Calculated properties

Formula  Symmetry  Case  Functional  Result
Ca3Y3ScS8  R-3m  (10-11) surface, ending in half a plane of S over Ca2YSc, 4 S and CaY2 and, on the other side, ending in half a plane of S over CaY2, 4 S and Ca2YSc  DFT (r2SCAN)  average surface energy 1.06 J m⁻²; isotropic part of the mean tensile surface stress 0.6 N/m
monoclinic Cu₂MgSiSeS₃(112̄) slab  Cm, #8  Cu termination above S and, on the other side, Se termination above Si  DFT (r2SCAN)  average surface energy 0.59 J m⁻²; depth of empty surface states below the conduction band minimum 0.65 eV; isotropic part of the mean tensile surface stress 0.3 N/m
tetragonal LaMnIrSi₂(103) slab  I4̄m2, #119  half a plane of Mn termination above Ir and, on the other side, half a plane of Mn termination above Si  DFT (r2SCAN)  average surface energy 1.47 J m⁻²; isotropic part of the mean tensile surface stress 0.7 N/m
MnAl10  Fd-3m  (111) surface, ending in 3 Al over 3 Al and 3 Al and, on the other side, ending in 6 Al over 3 Al  DFT (r2SCAN)  average surface energy 0.99 J m⁻²; isotropic part of the mean tensile surface stress 2.2 N/m